* SiMe3Cl adsorbed on amorphous SiO2 with 2.1 OSiMe3 and 2.1 OH per nm², adsorbed as the whole molecule, 0.69 per square nanometre: HSE06-D3//r²SCAN+rVV10 (remark: not checked against measurements; one small patch, and a learned potential made the glass) binding energy to the surface (negative if bound) -0.60 eV
* Mo(CO)6 adsorbed on bare MgO(100), coverage 0.71 per nm², intact: ωB97M-V//r²SCAN+rVV10 (remark: not checked against measurements; a bond of the surface opens) binding energy to the surface (negative if bound) -0.43 eV
* MoF3 adsorbed on Si-terminated tetragonal MoSi2(112): r²SCAN+rVV10//rev-vdW-DF2 (remark: the same calculation in rev-vdW-DF2 missed its lab check) ΔE$_{ads}$ (negative for stable adsorption) -3.49 eV, formation energy referenced to solid Mo and gas-phase HF and H$_{2}$ -2.35 eV
* SiH$_{2}$I$_{2}$* on Si-terminated C54-TiSi$_{2}$(111): RPBE//rev-vdW-DF2 (remark: the same calculation in rev-vdW-DF2 missed its lab check; a pose with a barely broken bond is lower; some starts fell apart, so it may be short-lived) ΔE$_{ads}$ (negative for stable adsorption) 0.34 eV, formation energy relative to HI(g), SiH$_{4}$(g) and H$_{2}$(g) -0.88 eV
* CH$_{3}$CHCH$_{2}$ surface species on a TaSi$_{2}$(10$\bar{1}$2) slab with silicon termination: optB88-vdW//rev-vdW-DF2 (remark: the same calculation in rev-vdW-DF2 missed its lab check) ΔE$_{ads}$ (negative for stable adsorption) -0.99 eV, E$_{f}$ (vs. CH$_{4}$(g), H$_{2}$(g)) 1.81 eV
* SF6 adsorbed on bare bixbyite In2O3(111), coverage 0.56 per nm², intact: r²SCAN+rVV10 (remark: not checked against measurements) binding energy to the surface (negative if bound) -0.44 eV
* WF6 adsorbed on a free monolayer of WS2, coverage 0.72 per nm², intact: rev-vdW-DF2//r²SCAN+rVV10 (remark: not checked against measurements) binding energy to the surface (negative if bound) -0.23 eV
* (benzene)(1,3-cyclohexadiene)ruthenium adsorbed on amorphous HfO2 with 6.7 OH per nm², adsorbed as the whole molecule, 0.84 per square nanometre: ωB97M-V//r²SCAN+rVV10 (remark: not checked against measurements; one small patch, and a learned potential made the glass) binding energy to the surface (negative if bound) -1.39 eV
* RuCp2 adsorbed on Si(100)-(2×1), with one OH and one H on each dimer, and every OH on the same side of the row, coverage 0.85 per nm², intact: r²SCAN+rVV10 (remark: not checked against measurements) binding energy to the surface (negative if bound) -0.85 eV
* C2H4 adsorbed on a free monolayer of MoS2, coverage 0.72 per nm², intact: rev-vdW-DF2//r²SCAN+rVV10 (remark: not checked against measurements) binding energy to the surface (negative if bound) -0.19 eV
* Al(N(CH$_{3}$)$_{2}$)Br$_{2}$/Al$_{3}$Sc(111) (Al/Sc-terminated): RPBE//rev-vdW-DF2 (remark: the same calculation in rev-vdW-DF2 missed its lab check) ΔE$_{ads}$ (negative for stable adsorption) -0.80 eV, formation energy relative to Al(s), HBr(g), CH$_{4}$(g), NH$_{3}$(g) and H$_{2}$(g) -0.78 eV
* CH3CHNCH3 adsorbed on Ru(10-11): optB88-vdW//rev-vdW-DF2 (remark: the same calculation in rev-vdW-DF2 missed its lab check) ΔE$_{ads}$ (negative for stable adsorption) -2.15 eV, formation energy relative to CH$_{4}$(g), NH$_{3}$(g) and H$_{2}$(g) 1.26 eV
* Ta(NtBu)(NEt2)3 adsorbed on bare monoclinic ZrO2(-111), adsorbed as the whole molecule, 0.56 per square nanometre: HSE06-D3//r²SCAN+rVV10 (remark: not checked against measurements; at best metastable, as a reacted form is lower in r2SCAN+rVV10) binding energy to the surface (negative if bound) -3.29 eV
* AlCl3 adsorbed on bare β-Si3N4(0001), coverage 0.67 per nm², intact: HSE06-D3//r²SCAN+rVV10 (remark: not checked against measurements; counts from the monomer, though the vapour can be largely dimers; the surface is metastable, as it has a lower form; at best metastable, as a reacted form is lower in r2SCAN+rVV10) binding energy to the surface (negative if bound) -4.51 eV
* adsorbed N$_{2}$ on Co/Si-terminated CoSi$_{2}$(110): optB88-vdW//rev-vdW-DF2 (remark: the same calculation in rev-vdW-DF2 missed its lab check) ΔE$_{ads}$ (negative for stable adsorption) -0.68 eV, E$_{f}$ (vs. NH$_{3}$(g), H$_{2}$(g)) 0.86 eV
* Al(N(CH$_{3}$)$_{2}$)2(Me-amd) on Al/Ni-terminated NiAl(110), Me-amd: N,N'-dimethylacetamidinate: RPBE//rev-vdW-DF2 (remark: the same calculation in rev-vdW-DF2 missed its lab check) ΔE$_{ads}$ (negative for stable adsorption) 0.03 eV, E$_{form}$ using solid Al and CH$_{4}$, NH$_{3}$ and H$_{2}$ gases as references 8.75 eV
* MgCp2 adsorbed on fluorinated wurtzite ZnO(10-10), with 11.9 F per nm², adsorbed as the whole molecule, 0.75 per square nanometre: HSE06-D3//r²SCAN+rVV10 (remark: not checked against measurements; partly dissociated, with a bond stretched by over 18%; the gap nearly closes, so it's sensitive to the cell and method; the surface is metastable, as it has a lower form; a bond of the surface opens) binding energy to the surface (negative if bound) -1.65 eV
* atomic F adsorbed on bare anatase TiO2(001), adsorbate loading of 0.78 per nm²: ωB97M-V//r²SCAN+rVV10 (remark: not checked against measurements; the real surface's reconstruction is left out; a bond of the surface opens) binding energy to the surface (negative if bound) -2.91 eV, E$_{ads}$ (vs. ½ F$_{2}$) -2.09 eV
* aniline adsorbed on Mo(110), with half a layer of O in threefold hollows (2×1), adsorbed as the whole molecule, 0.89 per square nanometre: r²SCAN+rVV10 (remark: not checked against measurements) binding energy to the surface (negative if bound) -1.38 eV
* RuO$_{4}$ adsorbed on the amorphous Al$_{2}$O$_{3}$ surface carrying 7.2 OH per square nanometre, adsorbed as the whole molecule, 0.90 per square nanometre: r²SCAN+rVV10 (remark: not checked against measurements; one small patch, and a learned potential made the glass; the surface is metastable, as it has a lower form) binding energy to the surface (negative if bound) -0.91 eV
* atomic Cl adsorbed on GaN(10-10), with one F on each top Ga and one H on each top N, adsorbate loading of 1.01 per nm²: r²SCAN+rVV10 (remark: not checked against measurements) binding energy to the surface (negative if bound) -0.41 eV, E$_{ads}$ (vs. ½ Cl$_{2}$) 0.90 eV
* cyclo[CH2CH2CH2CHCH] adsorbed on Ir(111): rev-vdW-DF2 (remark: this method missed its lab check) ΔE$_{ads}$ (negative for stable adsorption) -1.55 eV, E$_{f}$ (vs. CH$_{4}$(g), H$_{2}$(g)) 3.26 eV
* SiMe3(OMe) adsorbed on bare Cu(111), adsorbed as the whole molecule, 1.14 per square nanometre: r²SCAN+rVV10 (remark: this method missed its lab check) binding energy to the surface (negative if bound) -0.68 eV
* CH$_{2}$NH adsorbed on Al-terminated γ-TiAl(110): RPBE//rev-vdW-DF2 (remark: the same calculation in rev-vdW-DF2 missed its lab check) ΔE$_{ads}$ (negative for stable adsorption) -0.71 eV, formation energy relative to CH$_{4}$(g), NH$_{3}$(g) and H$_{2}$(g) 1.74 eV
* Mo(CO)6 on H-terminated Si0.5Ge0.5(100)-(2×1), with one H per dimer atom, undissociated, 0.82 molecules/nm²: ωB97M-V//r²SCAN+rVV10 (remark: not checked against measurements; one random arrangement of the alloy) binding energy to the surface (negative if bound) -0.52 eV
* InMe3 adsorbed on AlN(0001), with NH2 on three in four of the top Al atoms and NH3 on the rest, adsorbed as the whole molecule, 1.00 per square nanometre: RPBE-D3//r²SCAN+rVV10 (remark: not checked against measurements; the slab has an unscreened polarization field) binding energy to the surface (negative if bound) -0.75 eV
* SiH$_{3}$(NiPr$_{2}$) adsorbate on 4H-SiC(0001) with a complete Si–OH termination layer, adsorbed as the whole molecule, 1.02 per square nanometre: ωB97M-V//r²SCAN+rVV10 (remark: not checked against measurements; an idealized termination) binding energy to the surface (negative if bound) -0.61 eV
* SiMe3(NHSiMe3) adsorbed on W(110), with half a layer of O in threefold hollows (2×1), coverage 0.88 per nm², intact: r²SCAN+rVV10 (remark: not checked against measurements) binding energy to the surface (negative if bound) -0.86 eV
* adsorbed CH$_{2}$C(NH$_{2}$)NH$_{2}$ on Ni/Si-terminated NiSi(111): r²SCAN+rVV10//rev-vdW-DF2 (remark: the same calculation in rev-vdW-DF2 missed its lab check) ΔE$_{ads}$ (negative for stable adsorption) -2.58 eV, formation energy relative to CH$_{4}$(g), NH$_{3}$(g) and H$_{2}$(g) 1.01 eV
* SiMe4 adsorbed on TiN(111), with a full layer of O in the places of the next N, and H on one O in three, adsorbed as the whole molecule, 1.08 per square nanometre: r²SCAN+rVV10 (remark: not checked against measurements; an idealized termination) binding energy to the surface (negative if bound) -0.53 eV
* ZrCp(NMe2)3 adsorbed on bare Co(0001), adsorbed as the whole molecule, 0.68 per square nanometre: rev-vdW-DF2 (remark: the same calculation in r2SCAN+rVV10 missed its lab check) binding energy to the surface (negative if bound) -1.99 eV
* HBr-adsorbed hydroxylated bixbyite Y$_{2}$O$_{3}$ (111) surface, 3.1 bridging OH groups/nm², adsorbed as the whole molecule, 0.52 per square nanometre: rev-vdW-DF2//r²SCAN+rVV10 (remark: not checked against measurements; at best metastable, as a reacted form is lower in r2SCAN+rVV10) binding energy to the surface (negative if bound) -0.33 eV